Calculated properties

| crystal | symmetry | case | functional | remark | result |
|---|---|---|---|---|---|
| A-La2O3 | - | Ge_La–N_O | HSE06 | the host may rearrange around Ge_La–N_O(-2) | magnetic moment (q = -2) 0 μ_B |
| Sr2AlGeP | P21/m, monoclinic | point defect La_Sr, Wyckoff position 2e (0.23, 0.25, 0.96), at the chemical potential limit most favorable to the defect | r2SCAN+rVV10 with HSE06 band edges | - | formation energy for E_F in the middle of the band gap 0.20 eV |
| ordered In0.25Al0.75As | P-43m, cubic | point defect Mg_In, growth conditions giving the lowest defect formation energy | r2SCAN with HSE06 band edges | - | E_f(q = 0, E_F = E_VBM) 1.21 eV; E_f(q = -1, E_F = E_VBM) 1.30 eV |
| SrAgAl6 (001) | P4/mmm, tetragonal | half a plane of Sr termination above Al | r2SCAN | - | surface formation energy 1.05 J m⁻² |
| BaGa2Si2O8 | C2/c, monoclinic | point defect Tb_Ba | r2SCAN with HSE06 band edges | - | N_unpaired (excluding 4f, q = +1) 0.00; N_unpaired (excluding 4f, q = 0) 1; N_unpaired (excluding 4f, q = -1) 0.00 |
| AgMn4O8 | I4/m | (100) surface, ending in half a plane of Ag over O | r2SCAN | - | local moment on the manganese atoms nearest the surface 3.15 μ_B |
| B2 TiPt | Pm-3m | (100) surface, ending in half a plane of Pt over Ti | r2SCAN | - | outward relaxation of surface Pt atoms relative to the slab center -0.15 Å |
| Cu2MgSiSe3S | Cm, monoclinic | point defect F_S | r2SCAN with HSE06 band edges | - | transition level ε(+1/−1) measured from the VBM 1.31 eV; transition level ε(+1/−1) measured down from the CBM 0.91 eV |
| Tb2BiO2 | I4/mmm, tetragonal | neutral point defect v_Tb, in the terbium-rich limit | r2SCAN | - | defect formation energy 7.20 eV |
| Zn2OS | I-42d, tetragonal | point defect S_i | r2SCAN with HSE06 band edges | - | unpaired electron count at charge +2 0.00; unpaired electron count at charge +1 1; unpaired electron count at charge 0 0.00 |
| C6H6IKO4S | P21/c, monoclinic | - | r2SCAN+rVV10 | - | exfoliation energy 14.7 meV/Å^2; exfoliation energy per atom 14 meV per atom; monolayer ionization potential 5.42 eV |
| Bi2AsS2 | C2/m, monoclinic | - | HSE06 | - | calculated band gap energy E_g of the free-standing monolayer 1.17 eV |